Calculations on PdPt₄ (space group C2/m, monoclinic) (ε_[010] = +1%, uniaxial) with DFT-r2SCAN yield a lattice constant a of 9.218 Å, a lattice constant b of 2.808 Å, a lattice constant c of 6.791 Å, a density of 19.29 g/cm³, a mean distance to the nearest neighbour of 2.758 Å and a shortest distance from Pd to its first shell of neighbours of 2.765 Å. Calculations on LaIrPtSi₂ (space group P4/nmm, tetragonal) with vdW-DF2 yield a volume of 19.5 Å³/atom. Calculations on Au₂AlGaO₄ (space group R3̄m, rhombohedral) with MACE-MPA-0+D3(BJ) (machine-learned potential) (remark: without LO-TO splitting) yield a highest zone-center phonon of 642 cm-1. Calculations on ordered AlAs₀.₂₅Sb₀.₇₅ (space group I4̄2m, tetragonal) with CAM-B3LYP yield a calculated smallest direct gap of 4.183 eV.